DFT results

- Fe3PdPt2 [P3m1]: rMS-RPBEl calculated bandgap energy 0.00 eV
- TaNbSi3C5 [P3m1], +2% uniaxial strain along [1-100]: DFT (PBEsol) calculated bandgap energy 0.00 eV